formula  system  method  remark  result
gaseous Zn(OAc)⁻  singlet, rearranged, anion of: (acetato)zinc  ωB97X-D3(BJ)  -  Hirshfeld charge on the Zn atom -0.27 e
Si(100)-(2×1):H with one H per dimer atom  reaction Si-H* + SiH3Cl → Si-SiH3* + HCl, 1.18 nm² surface unit cell, gas-phase pressure of 10 Pa  transition-state theory on r²SCAN+rVV10  this method missed its lab check on sticking probabilities; with estimated vibrations  log10 of the net rate per site in s⁻¹, ignoring competing reactions (150 °C) -17.5; log10 of the net rate per site in s⁻¹, ignoring competing reactions (250 °C) -13.8; log10 of the net rate per site in s⁻¹, ignoring competing reactions (350 °C) -11.3; log10 of the net rate per site in s⁻¹, ignoring competing reactions (450 °C) -9.5
amorphous SiO2 with 4.1×10¹⁴ OH/cm²  inhibitor layer of isopropanol (bound by iPrOH → C3H7O* + H*, opening a bond of the surface), surface cell area 1.45 nm², 0.7 molecules nm⁻²  r²SCAN+rVV10  one patch of a glass that a learned potential made; sensitive to the site; the slab has a lower form; this layer may not form  fraction of the surface covered by the molecules' van der Waals spheres 0.16; diameter of the widest opening 10.8 Å; mean height of the molecules' top atoms above the surface 2.8 Å
clean (100)-oriented TiN surface  reaction Ru(EtCp)(dmpd) → Ru(dmpd)* + EtCp* (Ru(EtCp)(dmpd) = (2,4-dimethylpentadienyl)(ethylcyclopentadienyl)ruthenium) at a full inhibitor layer of butanal (bound by butanal → C4H7O* + ½ H2; 5.6 per nm²), 1.78 nm² surface unit cell, gas-phase pressure of 10 Pa  transition-state theory on r²SCAN+rVV10  not checked against measurements; a surface atom is drawn up, over an unknown barrier; from a constrained structure, not a true saddle; the final products' energy is unknown; with estimated vibrations  log10 of the net rate per site in s⁻¹, ignoring competing reactions (150 °C) -73.2; log10 of the net rate per site in s⁻¹, ignoring competing reactions (250 °C) -59.5; log10 of the net rate per site in s⁻¹, ignoring competing reactions (350 °C) -50.1
isolated neutral As–Ir atom pair  lowest state found, E(AB) − E(A) − E(B)  scalar-relativistic PBE0  not checked against measurements; lacks spin-orbit coupling, which matters here  interaction energy (1.6 Å apart) 6.217 eV; interaction energy (1.8 Å apart) -1.179 eV; interaction energy (2 Å apart) -3.272 eV
3C-silicon carbide  Ni atom occupying a Si lattice site, charge state +2  HSE06  from a small supercell, whose images affect the defect strongly  on-site force constant of Ni (in any direction) 16.5 eV/Å²
monoclinic hafnium oxide  Ta interstitial, spin magnetic moments of 0 and 1 μB in charge states +3 and +2, respectively  HSE06  the spin is unsure; a lower electronic state was found; such barriers missed their lab check, and real ones can be far lower  classical capture barrier from the configuration-coordinate curves (electron capture at charge +3) 0.64 eV; Marcus capture barrier (electron capture at charge +3) 0.53 eV
the gas-phase reaction PH2(vinyl) → PH3 + C2H2  -  ωB97M-V//PBE0-D3(BJ)  not checked against measurements  activation enthalpy at 298 K (one step) 324.3 kJ/mol; Gibbs energy of activation at 298 K and 1 bar (one step) 326 kJ/mol; Gibbs energy of activation at 500 K and 1 bar (one step) 326 kJ/mol; Gibbs energy of activation at 700 K and 1 bar (one step) 327 kJ/mol
gaseous AsEt2  name: diethylarsenic  binary-encounter-Bethe (BEB) theory on Hartree-Fock orbitals with an ωB97M-V threshold  not checked against measurements  electron-impact ionization rate coefficient (Maxwellian electrons, kT = 2 eV) 7.1e-16 m³/s; electron-impact ionization rate coefficient (Maxwellian electrons, kT = 3 eV) 4.4e-15 m³/s; electron-impact ionization rate coefficient (Maxwellian electrons, kT = 5 eV) 2.4e-14 m³/s; electron-impact ionization rate coefficient (Maxwellian electrons, kT = 10 eV) 1.1e-13 m³/s
chlorine transfer from cyclo[CH(SiCl2)CHCHCHCH]* to the Sc/Si-terminated ScSi(010) surface (forming cyclo[CH(SiCl)CHCHCHCH]* + Cl*, axes c < a < b)  -  harmonic transition-state theory on RPBE//rev-vdW-DF2  the program warned about an electronic state; the saddle is mainly another motion than the bond's breaking; further bonds break past the saddle  log10 of the forward rate constant in s⁻¹ (200 °C) 7.3; log10 of the forward rate constant in s⁻¹ (300 °C) 8.2; log10 of the forward rate constant in s⁻¹ (400 °C) 8.8; log10 of the backward rate constant in s⁻¹ (300 °C, per site at unit coverages) 10.6
gaseous Zr(OMe)4  name: tetramethoxozirconium  binary-encounter-Bethe (BEB) theory on Hartree-Fock orbitals with an ωB97M-V threshold  not checked against measurements; Hartree-Fock's electronic state may differ from DFT's  total electron-impact ionization cross section at 70 eV 21.4 Å²; total electron-impact ionization cross section at 100 eV 21.4 Å²; total electron-impact ionization cross section at 200 eV 17.8 Å²; total electron-impact ionization cross section at 500 eV 10.8 Å²; total electron-impact ionization cross section at 1000 eV 6.63 Å²
a parallel bilayer of WSe2 sliding from AbA BcB to AbA CaC stacking  under a vertical pressure of 2 GPa, sites lettered from the bottom, anions in capitals  rev-vdW-DF2  not checked against measurements  lattice constant (fixed at the lone layer's) 3.299 Å; change in the electrostatic potential step (vacuum above minus below) 157.9 mV; switchable 2D polarization (half the magnitude of the change in the vertical dipole per area) 0.699 pC/m; 2D elastic constant C11 of one layer 124.9 N/m; 2D elastic constant C12 of one layer 22.6 N/m
reaction Ti(N(CH3)2)2(CH3)Cl* → Ti(N(CH3)2)2Cl* + CH3* on Al-terminated Al3Ti(110)  -  harmonic transition-state theory on r²SCAN+rVV10//rev-vdW-DF2  the same calculation in rev-vdW-DF2 missed its lab check on barriers  log10 of the forward rate constant in s⁻¹ (200 °C) 7.7; log10 of the forward rate constant in s⁻¹ (300 °C) 8.7; log10 of the forward rate constant in s⁻¹ (400 °C) 9.4; log10 of the backward rate constant in s⁻¹ (300 °C, per site at unit coverages) 5.4
diamond-cubic germanium  B interstitial, under the most favourable growth conditions for the dopant, Δμ_B = -0.02 eV relative to the elemental phase  r²SCAN with HSE06 band edges  an unsure finite-size correction; a lower state may be missing; the defect may not keep this charge in a larger cell; not checked against measurements  formation energy with Fermi level at valence band top (charge -2) 6.04 eV
overlayer of Al2O3 on (001)-oriented In0.5Ga0.5As terminated by arsenic atoms  As atom (bonded to 2 Ga at 2.40 to 2.50 Å and 2 In at 2.64 to 2.72 Å; 3.2 Å from the defect's centre; 4.0 Å into the In0.5Ga0.5As from the interface) at O on As's site with added H (charge +2; 3.0 Å into the In0.5Ga0.5As from the interface) in a stack  r²SCAN ΔSCF on HSE06 geometries  atoms' shifts narrowly missed their lab check; one small model of the interface; the alloy is an ordered stand-in  core-level As 3d binding-energy shift (relative to the mean line inside the In0.5Ga0.5As without the defect) 0.53 eV
bare α-Al2O3(0001)  surface Al atom (bonded to 3 O, and to 2 Cl of the adsorbate; 0.5 Å above the adsorbate-free surface's top heavy atom) beside reacted Si2Cl6 (split into Cl5Si2 (on Al and O) and Cl (on Al)), coverage 0.73 per nm²  r²SCAN ΔSCF on r²SCAN+rVV10 geometries  its lab check passed, but had no case like this; its calibration, in a metal, may not carry over; other products may be lower  core-level Al 2p3/2 binding energy (from the vacuum level of the adsorbate-free surface, calibrated to one measured line) 79.30 eV